We ran HSE06 hybrid DFT on an O vacancy near the interface of the (001) face of monoclinic HfO2 on amorphous SiO2 (0.5 Å into the monoclinic HfO2 from interface 2, at a site bonded to 2 Hf + 1 Si) (remark: one site in one model; this method missed its lab check) and found that its vertical 0→-1 transition level above the VBM of monoclinic HfO2 is 5.97 eV, its E_relax after vertical transition (0 → -1) is 0.78 eV, its vertical -1→0 transition level above the VBM of monoclinic HfO2 is 4.01 eV, its E_relax after vertical transition (-1 → 0) is 1.18 eV and its mass-weighted structural difference between the equilibrium geometries in charge states 0 and -1 is 4.9 amu^½ Å.